Simulation summary

[HSE06] K2PbSnICl5 (#47): theoretical VBM–CBM gap = 1.81 eV
[TPSS] Zr4Si3Ge (#10): theoretical VBM–CBM gap = 0.00 eV